{"formula": "MgCdSe2", "sg": "R3m", "xc": "HSE06", "calculated band gap [eV]": 2.29}